Computed values

A Nb substitutional on vanadium in CaV₂O₅ (Pmmn, orthorhombic) (25% Nb) was studied in r²SCAN (remark: not the ground state; doubtful: the moment doesn't fit the electron count, so bands are partly filled on this k-mesh), where its net spin moment of the cell equals 3.25 μB and its largest spin moment on one atom equals 1.020 μB.

The neutral Zr vacancy in BaZrSiO₅ (C2/c, monoclinic) (32-atom cell) was studied in r²SCAN, where its net spin moment of the cell equals 4 μB and its largest spin moment on one atom equals 1.228 μB.

A Hf substitutional on Sb in SbFeO₂F₂ (C2/c, monoclinic) (1 in 6) was studied in vdW-DF2 (remark: doubtful), where its net spin moment of the cell equals 0.067 μB and its largest spin moment on one atom equals 3.854 μB.

Within r²SCAN, a neutral Sc vacancy (site 3 of 5) in YSc5AlN7 (Cm) (42-atom cell) (remark: doubtful: the moment doesn't fit the electron count, so bands are partly filled on this k-mesh) is found to have a net spin moment of the cell of 1.363 μB and a largest spin moment on one atom of 0.627 μB.

The neutral Zn vacancy (site 3 of 8) in ordered ZnS₀.₁₂₅Se₀.₈₇₅ (P3m1, trigonal) (48-atom cell) was studied in r²SCAN (remark: doubtful: the moment doesn't fit the electron count, so bands are partly filled on this k-mesh), where its net spin moment of the cell equals 0.804 μB and its largest spin moment on one atom equals 0.099 μB.

Within LDA, Cd substituting for Al in Al2MnWO8 (Cmmm) (1 in 4) is found to have a net spin moment of the cell of 5 μB and a largest spin moment on one atom of 2.543 μB.

Neutral Sb on the In site (site 1 of 3) in ordered In₀.₃₇₅Ga₀.₅Al₀.₁₂₅Sb (Cm, monoclinic) (48-atom cell) was studied in PBEsol (remark: doubtful: the moment doesn't fit the electron count, so bands are partly filled on this k-mesh), where its net spin moment of the cell equals 0.667 μB and its largest spin moment on one atom equals 0.112 μB.

Ta substituting for Mo (site 1 of 2) in SrCaMo2O8 (I-4m2) (1 in 8) was studied in TASK, where its net spin moment of the cell equals 1 μB and its largest spin moment on one atom equals 0.220 μB.

A Ga substitutional on B in Sc₂CrIr₅B₂ (P4/mbm, tetragonal) (1 in 8) was studied in HSE06, where its net spin moment of the cell equals 11.51 μB and its largest spin moment on one atom equals 3.056 μB.

Within AM05, the neutral In vacancy in ordered In₀.₅Ga₀.₅AlO₃ (R3̄, rhombohedral) (40-atom cell) is found to have a net spin moment of the cell of 3 μB and a largest spin moment on one atom of 0.299 μB.

Within r²SCAN, a Cu substitutional on Si in 2H-SiC (P6₃mc, hexagonal) (1 in 36) (remark: doubtful) is found to have a net spin moment of the cell of 3 μB.

Within PBEsol, a Dy substitutional on Lu in fergusonite LuNbO₄ (C2/c, monoclinic) (25% Dy) is found to have a net spin moment of the cell of 5 μB and a largest spin moment on one atom of 4.858 μB.

Within r²SCAN, the neutral Mn vacancy in MnTiF₆ (Fm3̄m, cubic) (32-atom cell) is found to have a net spin moment of the cell of 13 μB and a largest spin moment on one atom of 3.822 μB.

The neutral As vacancy (site 2 of 2) in ordered GaAs₀.₇₅Sb₀.₂₅ (Pmm2, orthorhombic) (32-atom cell) was studied in HSE06 (remark: doubtful), where its net spin moment of the cell equals 0.500 μB and its largest spin moment on one atom equals 0.051 μB.

A Ti substitutional on Nb (site 2 of 2) in MgGeNb₂O₈ (Cm, monoclinic) (1 in 8) was studied in r²SCAN+D3(BJ)-ATM (remark: doubtful), where its net spin moment of the cell equals 1 μB.

A Pt substitutional on Pb in rock-salt PbSe (3.7% Pt) was studied in LDA, where its net spin moment of the cell equals 1.998 μB and its largest spin moment on one atom equals 0.652 μB.